Simulation summary

Compound; Symmetry; System; Method; Remark; Result
alpha-gallium mononitride; -; v_N–B_Ga complex, charge +3, Cs symmetry, local vibrational mode: the 9th highest of 9, in a phonon gap; DFT (r2SCAN); its lab check passed, but had no case like this; "vibrational frequency in the harmonic approximation 409 cm-1; harmonic vibrational frequency with the defect's ¹¹B replaced by ¹⁰B 413 cm-1"
hydroxylated (101) face of α-cristobalite SiO2 with 4.9 OH nm⁻² present as single silanols; -; "band of the skeletal bend at N bonded to two C and Mo (mixed with the skeletal bend at Mo bonded to three N and O; torsion of CH3 bonded to N; one mode per cell) at the reacting site before the step O-Mo(NMe2)3* → O-MoH(NMe2)2* + MeN=CH2 (earlier: Mo(NMe2)4 binds at O-H and loses NMe2 as HNMe2), 1.6 nm² surface cell"; DFT-PBEsol; "such values missed their lab check in r2SCAN+rVV10; less sure, as it couples to atoms that were held"; vibrational frequency in the harmonic approximation 296 cm-1
Si0.5Ge0.5(100), with OH on each dimer's Si and H on its Ge, on alternate sides of the row; -; "band of the Si-O stretch of OH bonded to Si (mixed with the bend of OH bonded to Si; motion of the slab's own bonds; the higher in wavenumber of 2 such; one mode per cell) at the reacting site before the step O-H* + Hf(NMe2)4 → O-Hf(NMe2)3* + HNMe2, 1.2 nm² cell"; DFT-PBEsol; one random arrangement of the alloy; vibrational frequency in the harmonic approximation 856 cm-1
ferroelectric orthorhombic hafnium(IV) oxide; -; H_i–Sc_Hf complex, charge -2, C1 symmetry, local vibrational mode: the 3rd highest of 3; PBEsol at r²SCAN's lattice; -; vibrational frequency in the harmonic approximation 1043 cm-1
rutile (titanium(IV) oxide); -; H_i–Al_Ti complex, charge 0, C1 symmetry, local vibrational mode: the highest of 2, mainly a stretch of O-H; DFT (r2SCAN); the perfect host has unstable modes in r2SCAN; "vibrational frequency in the harmonic approximation 3552 cm-1; harmonic LVM frequency ω after D-for-H substitution at the defect 2584 cm-1; harmonic LVM frequency with one ¹⁶O located 0.98 Å from the defect H replaced by ¹⁸O 3541 cm-1"
rock-salt magnesium monoxide; -; Ti_Mg–B_Mg complex, charge +1, C1 symmetry, local vibrational mode: the 3rd highest of 4, mostly of atoms other than the defect's B; PBEsol at r²SCAN's lattice; its lab check passed, but had no case like this; vibrational frequency in the harmonic approximation 801 cm-1
bare Ru(0001); -; "band of the C-H stretch of CH2 bonded to three Ru (the higher in wavenumber of 2 such; one mode per cell) at the reacting site after the step Me* → CH2* + H* (earlier: Me is adsorbed alone), 1.0 nm² cell"; DFT-PBEsol; "such values missed their lab check in r2SCAN+rVV10; the product may have lower forms"; vibrational frequency in the harmonic approximation 2973 cm-1
GaAs(110) with 1 ML OH atop surface Ga and 1 ML H atop surface As (one per site); -; band of the O-H stretch of weakly hydrogen-bonded OH bonded to Ga (one mode per cell) at the reacting site after the step O-H* + SiMe3(NMe2) → O-SiMe3* + HNMe2, 1.4 nm² surface cell; r²SCAN+rVV10; the product may have lower forms; "vibrational frequency in the harmonic approximation 3774 cm-1; ω_harm (D in place of H) 2747 cm-1"
molybdenite (moly disulfide); P63/mmc, no. 194; O_S–N_S complex, 2H polytype, at the measured lattice, charge -1, C3v symmetry, local vibrational mode: the 3rd highest of 3, shared by the defect's N and O; RPBE; -; vibrational frequency in the harmonic approximation 514 cm-1
wurtzite zinc monoxide; P63mc, no. 186; Si_Zn–Ag_Zn complex, charge +2, C1 symmetry, local vibrational mode: the highest of 4, mainly a stretch of O-Si; DFT (r2SCAN); its lab check passed, but had no case like this; "vibrational frequency in the harmonic approximation 892 cm-1; harmonic LVM frequency ω with ³⁰Si instead of ²⁸Si as the defect Si atom 880 cm-1; harmonic LVM frequency with one ¹⁶O located 1.63 Å from the defect Si replaced by ¹⁸O 866 cm-1"
diamond-cubic germanium; -; O_i–C_Ge complex, at the measured lattice, charge 0, Cs symmetry, local vibrational mode: the 2nd highest of 5; DFT (r2SCAN); -; "vibrational frequency in the harmonic approximation 611 cm-1; vibrational wavenumber in the harmonic approximation using a cell with 64 sites and a single k point 613 cm-1; ω_harm (¹⁶O→¹⁸O at defect O) 610 cm-1; harmonic vibrational wavenumber after ¹²C → ¹³C isotopic substitution of the defect's C 589 cm-1"
β-Si3N4(0001) with 6.0 NH2 and 6.0 NH per nm²; -; "band of the bend of CH bonded to two C (the 5th highest in wavenumber of 9 such; 2 modes per cell) at the reacting site after the step N-H* + SiPh(OMe)3 → N-SiPh(OMe)2* + MeOH, 1.5 nm² cell"; r²SCAN+rVV10; "such values missed their lab check in r2SCAN+rVV10; the product may have lower forms"; "intensity-weighted mean harmonic frequency 998 cm-1; ω_harm (D in place of H) 823 cm-1"